DFT results

Y-Pd-Ga compound Y2Pd2Ga3 (C2/m)
functional: r2SCAN meta-GGA
resistivity times mean free path along worst axis: 23.1 ×10⁻¹⁶ Ω m²

C14H14Br2O2Se (P-1)
functional: r²SCAN + SOC
valence spin splitting: 0.00 meV
valence spin splitting coefficient α: 0.00 eV Å
conduction spin splitting: 0.00 meV
conduction spin splitting coefficient α: 0.00 eV Å

GeNiO6Tl2 (C2/m)
functional: HSE06 hybrid DFT
calculated band gap: 1.47 eV

Ni-Cu-Al compound Ni2CuAl (Fm-3m)
functional: r2SCAN meta-GGA
states at the Fermi level: 0.52 per eV per atom

cesium gold thallium oxide (Cs2Au2Tl2O) (C2/m)
functional: r2SCAN meta-GGA
states at Fermi level with spin-orbit coupling: 0.45 per eV per atom

Nb-Pt compound NbPt7 (C2/m)
functional: r2SCAN meta-GGA
electrons per atom (filled shells, Nb 4d): 4.0
band centre from the Fermi level (filled shells, Nb 4d): -3.66 eV
electrons per atom (filled shells, Pt 5d): 8.9
band centre from the Fermi level (filled shells, Pt 5d): -3.53 eV

BIn2OY6 (Fm-3m)
functional: r2SCAN meta-GGA
plasma frequency: 2.28 eV
rms Fermi velocity: 3.65 ×10⁵ m/s
resistivity times mean free path: 35.2 ×10⁻¹⁶ Ω m²

potassium barium tin phosphide (K4Ba2SnP4) (Cc)
functional: HSE06 hybrid DFT
calculated band gap: 1.49 eV

BeGe2O7Sr2 (P-421m)
functional: HSE06 hybrid DFT
calculated band gap: 5.59 eV

C5H7ClNO4PZn (P21/c)
functional: r²SCAN+rVV10
elastic constant (C44): 13.3 GPa
elastic constant (C55): 12.0 GPa
elastic constant (C66): 6.6 GPa
elastic constant (C15): -8.2 GPa
elastic constant (C25): -6.2 GPa
elastic constant (C35): -7.8 GPa

La2Cu2SnGe (P-6m2)
functional: r2SCAN meta-GGA
electrons per atom (filled shells, Sn 5s): 1.4
band centre from the Fermi level (filled shells, Sn 5s): -7.63 eV
electrons per atom (filled shells, Sn 5p): 3.3
band centre from the Fermi level (filled shells, Sn 5p): -2.11 eV
electrons per atom (filled shells, Ge 4s): 1.4
band centre from the Fermi level (filled shells, Ge 4s): -8.59 eV

AgAlTeSe (I212121)
functional: HSE06 hybrid DFT
calculated least direct gap: 2.07 eV
calculated band gap with spin-orbit coupling: 1.89 eV
calculated least direct gap with spin-orbit coupling: 1.89 eV